r2SCAN run on rs-GaN with 16.7 cation% Zn and 8.33 cation% Ta, stress-free, Ga36Zn8Ta4N48 SQS supercell, one configuration (remark: the same calculation in r2SCAN+rVV10 missed its lab check) finished: energy above the wurtzite phase = 733.3 meV per formula unit